crystal & symmetry & theory & mass per unit volume [g/cc] & observed \\
\hline
MnTa$_{2}$O$_{6}$ & P$\bar{3}$1m, trigonal & r²SCAN+U & 7.82 & MnTa2O6 (manganotantalite, Pbcn): density 8.003 g/cm³ (given as specific gravity) \\